Compound; System; Method; Remark; Zn 2p3/2 core-level shift with respect to the substrate line [eV]
bare amorphous InGaZnO4; "surface Zn atom (bonded to 3 O, and to O of the adsorbate; 1.6 Å below the adsorbate-free surface's top heavy atom) beside adsorbed atomic O, coverage 0.86 per nm²"; PBEsol ΔSCF on r²SCAN+rVV10 geometries; "its lab check passed, but had no case like this; one small patch, and a learned potential made the glass; a bond of the surface opens"; 0.78